First-principles data

Q: What does r2SCAN+rVV10 give for the reaction Zr-O + H2O → Zr-OH + H-O of one molecule with one Zr-O bond in amorphous phase of ZrSiO$_{4}$ (one typical site with d(Zr–O) = 2.23 Å, CN(attacked Zr) = 7 O, CN(leaving O) = 4 Zr, ∠Zr–O–Zr = 97°, 109° and 140° to this bond) (remark: a learned potential made the glass; other bonds change too; rough, as the saddle's unstable mode wasn't resolved; the attacked bond doesn't fully break)?
A: The ΔE$_{ZPE}$ at the TS (vs. free gas + empty glass) is 0.06 eV.

Task: estimate the r2SCAN+rVV10 result for a stack of MoS2, WS2 and WS2 (bottom to top) in AbA BaB CbC stacking (bottom-up stacking notation, uppercase anions, strained into a commensurate 1×1 cell) (remark: not checked against measurements).
Answer: valence band edge E$_{v}$ at the zone centre relative to the vacuum above the top surface -5.386 eV, projected weight of the highest-energy valence band state on layer 1 from the bottom 15 %, projected weight of the highest-energy valence band state on layer 2 from the bottom 62 %, projected weight of the highest-energy valence band state on layer 3 from the bottom 24 %, E$_{CBM}$(K) − E$_{vac}$ (top side) -4.305 eV and fraction of the CBM probability density in layer 1 from the bottom 100 %